First-principles data

We ran r2SCAN+rVV10 on the wolframite NiWO₄(010)/antifluorite Na₂Te(111) interface and found that its work of separation per unit area is 0.57 J/m2, its minimum atom–atom distance between film and substrate is 2.31 Å and its dipole potential step across the interface is 1.19 eV. When P63/mmc Zr(0001) on I4mm BaSrTi2O6(100) [perovskite (110)] is calculated with r2SCAN+rVV10, the minimum atom–atom distance between film and substrate is 2.12 Å and the dipole potential step across the interface is 0.66 eV. When VP on AlN(0001) is calculated with r²SCAN, the interface energy E_int is 2.08 J/m2. We ran HSE06 + SOC on the GaSb₀.₃₇₅P₀.₆₂₅/GaAs heterojunction on GaAs(001) and found that its conduction band lineup (GaAs measured from GaSb0.375P0.625) is -0.348 eV, its valence band lineup (GaSb0.375P0.625 measured from GaAs) is 0.270 eV, its calculated Eg(GaP₀.₆₂₅Sb₀.₃₇₅) is 1.383 eV and its calculated Eg(GaAs) is 1.304 eV.